Simulation summary

clean Si(001)-(2×1) apart from the reaction site, reaction GeH2* → GeH* + H* (decomposition of an adsorbed fragment; the group's H moves to a surface Si atom that is two bonds from its site) bridging the two atoms of one dimer (Si and Si), lateral cell area of 2.36 nm²
functional: HSE06-D3(BJ)//r²SCAN+rVV10
remark: r2SCAN+rVV10 missed its lab check on barriers; the path was followed in a higher electronic state
activation barrier: 0.92 eV
reverse barrier: 1.19 eV

amorphous SiO2 with a methylated surface, used as a model of SiOCH, having 2.8 Si-CH3 and 1.4 OH per square nanometer, reaction O-H* + Si(OH)(OtBu)3 → O-Si(OtBu)3* + H2O (Si(OH)(OtBu)3 = tris(tert-butoxy)(hydroxy)silane), slab cell with a surface area of 1.45 nm²
functional: rev-vdW-DF2//r²SCAN+rVV10
remark: r2SCAN+rVV10 missed its lab check on barriers; one patch of a glass that a learned potential made; the slab may have a lower form
activation barrier (from the adsorbed state): 1.61 eV
transition-state energy (relative to the separated reactants): 0.62 eV